We ran PBEsol on r2SCAN geometries on substitutional hafnium on an ruthenium site in a-Ru₅₀Ta₅₀ (site average) (remark: the same calculation in r2SCAN missed its lab check; a learned potential made the glass; only 1 site gave a value; sites were chosen for an easy hop of the host's atom) and found that its Q − Q_self for the vacancy hop, with Ru as the self-diffusing atom (barrier difference less binding) is -0.93 eV.